Computed values

## N_O in amorphous In-Ga oxide (In:Ga = 1:5), charge -1, as a nitride ion, with N bonded to Ga at 1.88 Å, Ga at 1.97 Å, Ga at 1.99 Å, Ga at 2.03 Å
r2SCAN meta-GGA results
remark: a learned potential made the glass
highest defect-mode frequency in the harmonic, fixed-host approximation: 704 cm-1
Bader charge of that N: -1.60 e